Within HSE06+SOC, electrons in CdGeO3 ilmenite (R-3) is found to have a Seebeck coefficient at 900 K (doping 1e+18 per cm³) of -455 μV/K, a Seebeck coefficient at 900 K (doping 1e+19 per cm³) of -262 μV/K and a Seebeck coefficient at 900 K (doping 1e+20 per cm³) of -100 μV/K. N-type carriers in SnZnCu2Te3Se (Cm, no. 8) was studied in r²SCAN+SOC (remark: The undoped crystal's own electrons and holes change the coefficient by 10 μV/K or more up to 10¹⁹ per cm³ at 300 K, up to 10²⁰ at 600 K and up to 10²⁰ at 900 K, and the second set's often at heavier doping and lower temperature too. Those values, of which some even have their sign reversed, hang on the overlap, and on giving electrons and holes the same relaxation time. r2SCAN can close a real gap. HSE06 gives these bands a gap of 0.27 eV), where its Seebeck coefficient at 900 K (doping 1e+18 per cm³) equals -12 μV/K, its Seebeck coefficient at 900 K (doping 1e+19 per cm³) equals -19 μV/K, its Seebeck coefficient at 900 K (doping 1e+20 per cm³) equals -75 μV/K and its Seebeck coefficient at 900 K (doping 1e+21 per cm³) equals -68 μV/K. Hole carriers in BiZnBa2P (P2_1/m, no. 11) was studied in r²SCAN+SOC (remark: The undoped crystal's own electrons and holes change the coefficient by 10 μV/K or more up to 10¹⁸ per cm³ at 600 K and up to 10¹⁹ at 900 K, and the second set's often at heavier doping and lower temperature too. Those values hang on the gap, and on giving electrons and holes the same relaxation time. r2SCAN usually makes a gap too narrow. HSE06 gives these bands a gap of 0.64 eV), where its Seebeck coefficient at 900 K (doping 1e+18 per cm³) equals 130 μV/K, its Seebeck coefficient at 900 K (doping 1e+19 per cm³) equals 217 μV/K, its Seebeck coefficient at 900 K (doping 1e+20 per cm³) equals 151 μV/K and its Seebeck coefficient at 900 K (doping 1e+21 per cm³) equals 25 μV/K. Within HSE06+SOC, n-type carriers in magnesium orthostannate (Pbam, no. 55) is found to have a Seebeck coefficient at 900 K (doping 1e+18 per cm³) of -494 μV/K, a Seebeck coefficient at 900 K (doping 1e+19 per cm³) of -298 μV/K and a Seebeck coefficient at 900 K (doping 1e+20 per cm³) of -125 μV/K. Within HSE06+SOC, electrons in Bi2PdO4 (P4/ncc) is found to have a Seebeck coefficient at 900 K (doping 1e+18 per cm³) of -655 μV/K, a Seebeck coefficient at 900 K (doping 1e+19 per cm³) of -459 μV/K, a Seebeck coefficient at 900 K (doping 1e+20 per cm³) of -265 μV/K and a Seebeck coefficient at 900 K (doping 1e+21 per cm³) of -93 μV/K. N-type carriers in WMgSr2N4 (Pmmn, no. 59) was studied in HSE06+SOC, where its Seebeck coefficient at 900 K (doping 1e+18 per cm³) equals -666 μV/K, its Seebeck coefficient at 900 K (doping 1e+19 per cm³) equals -468 μV/K, its Seebeck coefficient at 900 K (doping 1e+20 per cm³) equals -271 μV/K and its Seebeck coefficient at 900 K (doping 1e+21 per cm³) equals -94 μV/K. N-type carriers in Rb6Si2O7 (P2_1/c, no. 14) was studied in HSE06+SOC, where its Seebeck coefficient at 900 K (doping 1e+18 per cm³) equals -528 μV/K, its Seebeck coefficient at 900 K (doping 1e+19 per cm³) equals -332 μV/K and its Seebeck coefficient at 900 K (doping 1e+20 per cm³) equals -151 μV/K. Within HSE06+SOC, hole carriers in ordered AuSe0.5S0.5 (Cm, no. 8) is found to have a Seebeck coefficient at 900 K (doping 1e+18 per cm³) of -77 μV/K, a Seebeck coefficient at 900 K (doping 1e+19 per cm³) of 315 μV/K, a Seebeck coefficient at 900 K (doping 1e+20 per cm³) of 267 μV/K and a Seebeck coefficient at 900 K (doping 1e+21 per cm³) of 108 μV/K. Within r²SCAN+SOC, hole carriers in AlCuPt2 (P4/mmm, no. 123) (remark: The undoped crystal's own electrons and holes change the coefficient by 10 μV/K or more up to 10²¹ per cm³ at 300 K, up to 10²¹ at 600 K and up to 10²¹ at 900 K, and the second set's often at heavier doping and lower temperature too. Those values hang on the overlap, and on giving electrons and holes the same relaxation time) is found to have a Seebeck coefficient at 900 K (doping 1e+18 per cm³) of 13 μV/K, a Seebeck coefficient at 900 K (doping 1e+19 per cm³) of 13 μV/K, a Seebeck coefficient at 900 K (doping 1e+20 per cm³) of 13 μV/K and a Seebeck coefficient at 900 K (doping 1e+21 per cm³) of 13 μV/K. N-type carriers in VTaBaO6 (P3, no. 143) was studied in r²SCAN+SOC (remark: The electrons are so heavy that they may hop rather than move in bands, which the calculation assumes), where its Seebeck coefficient at 900 K (doping 1e+18 per cm³) equals -887 μV/K, its Seebeck coefficient at 900 K (doping 1e+19 per cm³) equals -688 μV/K, its Seebeck coefficient at 900 K (doping 1e+20 per cm³) equals -490 μV/K and its Seebeck coefficient at 900 K (doping 1e+21 per cm³) equals -291 μV/K. Within HSE06+SOC, n-type carriers in bismuth indate (Pcca, no. 54) is found to have a Seebeck coefficient at 900 K (doping 1e+18 per cm³) of -504 μV/K, a Seebeck coefficient at 900 K (doping 1e+19 per cm³) of -308 μV/K and a Seebeck coefficient at 900 K (doping 1e+20 per cm³) of -134 μV/K. Within r²SCAN+SOC, hole carriers in Rb2O2H2SeCl4 (Cmc2_1, no. 36) is found to have a Seebeck coefficient at 900 K (doping 1e+18 per cm³) of 748 μV/K, a Seebeck coefficient at 900 K (doping 1e+19 per cm³) of 549 μV/K, a Seebeck coefficient at 900 K (doping 1e+20 per cm³) of 351 μV/K and a Seebeck coefficient at 900 K (doping 1e+21 per cm³) of 156 μV/K.